Simulation summary

## VNb2 (No. 164)
PET-OMat-S (machine-learned potential) results
mean atomic volume: 16.8 Å^3/atom

## Ba2Zn2Al (No. 12)
DFT (PBEsol) results
mean atomic volume: 28.6 Å^3/atom

## Ba4Zr3PbO12 (No. 229), -0.8% axial strain in the [111] direction
hybrid DFT (HSE06) results
mean atomic volume: 14.8 Å^3/atom

## TaRh4Al5 (No. 123)
DFT (r2SCAN) results
mean atomic volume: 13.9 Å^3/atom